DFT results

Ca2Ir3PtSi4 (space group C222), Fe substituting for Ir (4-fold site), 1 in 9 by LDA (remark: doubtful: it includes the strain energy of another functional's geometry) -> ΔE_sub 0.99 eV